First-principles data

Compound & Symmetry & Case & Theory & Remark & Result \\
\hline
Au4Hg3 & Immm & - & vdW-DF3-opt1 & doubtful: it includes the strain energy of another functional's geometry & ΔEf 0.08 eV per atom \\
Sr2CdAg4Ga3 & P-4m2 & - & PET-OMAD-S (machine-learned potential) & without LO-TO splitting & maximum zone-center phonon frequency (no LO-TO splitting) 188 cm^-1 \\
AuSnBi & I4mm & - & r2SCAN+rVV10 & doubtful & avg. Fermi velocity vF 8.977 10⁵ m/s \\
cubic LaMn7O12 & - & under 2 GPa pressure & PET-OMat-S (machine-learned potential) & - & atomic volume 10.7 Å³ per atom \\